DFT results

Compound, Space group, Method, Average volume per atom [Å3/atom]
MoLi3O3F3, "R3, no. 146", PBEsol, 10.2